Simulation summary

## titanium disilicide (#63), vanadium impurity atoms dissolved, chemical potentials bounded by the elemental phases or spontaneous vacancy formation, competing compounds not considered
r2SCAN results
remark: not checked against measurements
equilibrium activation energy for diffusion by the interstitial mechanism, relative to its most stable site (Ti-rich limit): 5.13 eV
equilibrium activation energy for diffusion by the interstitial mechanism, relative to its most stable site (Si-rich limit): 5.63 eV

## Ti2N (P42/mnm), dissolved In, rich limits set by the pure elements or spontaneous vacancies, ignoring other compounds
PBEsol on r2SCAN geometries results
remark: not checked against measurements; a lower, disordered structure isn't counted; this route is in doubt
equilibrium activation energy for diffusion by the interstitial mechanism, relative to its most stable site (Ti-rich limit): 2.86 eV
equilibrium activation energy for diffusion by the interstitial mechanism, relative to its most stable site (N-rich limit): 5.07 eV

## hafnium carbide (#225), sodium impurity atoms dissolved, chemical potentials bounded by the elemental phases or spontaneous vacancy formation, competing compounds not considered
PBEsol on r2SCAN geometries results
remark: not checked against measurements
equilibrium activation energy for diffusion by the interstitial mechanism, relative to its most stable site (Hf-rich limit): 3.46 eV
equilibrium activation energy for diffusion by the interstitial mechanism, relative to its most stable site (C-rich limit): 4.68 eV

## zirconium diboride (#191), magnesium impurity atoms dissolved, chemical potentials bounded by the elemental phases or spontaneous vacancy formation, competing compounds not considered
RPBE on r2SCAN geometries results
remark: not checked against measurements; may not be converged with the cell's size; this route is in doubt
equilibrium activation energy for diffusion by the interstitial mechanism, relative to its most stable site (Zr-rich limit): 9.78 eV
equilibrium activation energy for diffusion by the interstitial mechanism, relative to its most stable site (B-rich limit): 12.77 eV

## nickel monosilicide (#62), antimony impurity atoms dissolved, chemical potentials bounded by the elemental phases or spontaneous vacancy formation, competing compounds not considered
r2SCAN results
remark: not checked against measurements
equilibrium activation energy for diffusion by the interstitial mechanism, relative to its most stable site (Ni-rich limit): 6.00 eV
equilibrium activation energy for diffusion by the interstitial mechanism, relative to its most stable site (Si-rich limit): 5.05 eV

## dimolybdenum carbide (#60), indium impurity atoms dissolved, chemical potentials bounded by the elemental phases or spontaneous vacancy formation, competing compounds not considered
r2SCAN results
remark: not checked against measurements
equilibrium activation energy for diffusion by the interstitial mechanism, relative to its most stable site (Mo-rich limit): 5.74 eV
equilibrium activation energy for diffusion by the interstitial mechanism, relative to its most stable site (C-rich limit): 5.99 eV

## MoC (P-6m2), dissolved Ga, rich limits set by the pure elements or spontaneous vacancies, ignoring other compounds
r2SCAN results
remark: not checked against measurements
equilibrium activation energy for diffusion by the interstitial mechanism, relative to its most stable site (Mo-rich limit): 4.23 eV
equilibrium activation energy for diffusion by the interstitial mechanism, relative to its most stable site (C-rich limit): 4.66 eV

## ZrSi2 (Cmcm), dissolved Al, rich limits set by the pure elements or spontaneous vacancies, ignoring other compounds
PBEsol on r2SCAN geometries results
remark: not checked against measurements
equilibrium activation energy for diffusion by the interstitial mechanism, relative to its most stable site (Zr-rich limit): 5.08 eV
equilibrium activation energy for diffusion by the interstitial mechanism, relative to its most stable site (Si-rich limit): 3.95 eV

## ruthenium monosilicide (#221), indium impurity atoms dissolved, chemical potentials bounded by the elemental phases or spontaneous vacancy formation, competing compounds not considered
PBEsol on r2SCAN geometries results
remark: not checked against measurements
equilibrium activation energy for diffusion by the interstitial mechanism, relative to its most stable site (Ru-rich limit): 9.97 eV
equilibrium activation energy for diffusion by the interstitial mechanism, relative to its most stable site (Si-rich limit): 9.05 eV

## NbSi2 (P6222), dissolved Ir, rich limits set by the pure elements or spontaneous vacancies, ignoring other compounds
r2SCAN results
remark: not checked against measurements
equilibrium activation energy for diffusion by the interstitial mechanism, relative to its most stable site (Nb-rich limit): 3.51 eV
equilibrium activation energy for diffusion by the interstitial mechanism, relative to its most stable site (Si-rich limit): 4.38 eV

## ZrN (Fm-3m), dissolved Nb, rich limits set by the pure elements or spontaneous vacancies, ignoring other compounds
RPBE on r2SCAN geometries results
remark: not checked against measurements
equilibrium activation energy for diffusion by the interstitial mechanism, relative to its most stable site (Zr-rich limit): 9.85 eV
equilibrium activation energy for diffusion by the interstitial mechanism, relative to its most stable site (N-rich limit): 11.82 eV

## Ta4N5 (I4/m), dissolved W, rich limits set by the pure elements or spontaneous vacancies, ignoring other compounds
r2SCAN results
remark: not checked against measurements
equilibrium activation energy for diffusion by the interstitial mechanism, relative to its most stable site (Ta-rich limit): 5.45 eV
equilibrium activation energy for diffusion by the interstitial mechanism, relative to its most stable site (N-rich limit): 7.41 eV

## hafnium diboride (#191), osmium impurity atoms dissolved, chemical potentials bounded by the elemental phases or spontaneous vacancy formation, competing compounds not considered
PBEsol on r2SCAN geometries results
remark: not checked against measurements; may not be converged with the cell's size; this route is in doubt
equilibrium activation energy for diffusion by the interstitial mechanism, relative to its most stable site (Hf-rich limit): 8.57 eV
equilibrium activation energy for diffusion by the interstitial mechanism, relative to its most stable site (B-rich limit): 11.81 eV

## dinickel silicide (#62), magnesium impurity atoms dissolved, chemical potentials bounded by the elemental phases or spontaneous vacancy formation, competing compounds not considered
PBEsol on r2SCAN geometries results
remark: not checked against measurements; the whole cell distorts, so it may depend on the cell's size; this route is in doubt
equilibrium activation energy for diffusion by the interstitial mechanism, relative to its most stable site (Ni-rich limit): 5.86 eV
equilibrium activation energy for diffusion by the interstitial mechanism, relative to its most stable site (Si-rich limit): 4.94 eV

## molybdenum disilicide (#139), rhodium impurity atoms dissolved, chemical potentials bounded by the elemental phases or spontaneous vacancy formation, competing compounds not considered
PBEsol on r2SCAN geometries results
remark: not checked against measurements; may not be converged with the cell's size; this route is in doubt
equilibrium activation energy for diffusion by the interstitial mechanism, relative to its most stable site (Mo-rich limit): 5.83 eV
equilibrium activation energy for diffusion by the interstitial mechanism, relative to its most stable site (Si-rich limit): 7.63 eV

## tantalum disilicide (#180), niobium impurity atoms dissolved, chemical potentials bounded by the elemental phases or spontaneous vacancy formation, competing compounds not considered
optB86b-vdW on r2SCAN geometries results
remark: not checked against measurements
equilibrium activation energy for diffusion by the interstitial mechanism, relative to its most stable site (Ta-rich limit): 6.38 eV
equilibrium activation energy for diffusion by the interstitial mechanism, relative to its most stable site (Si-rich limit): 7.74 eV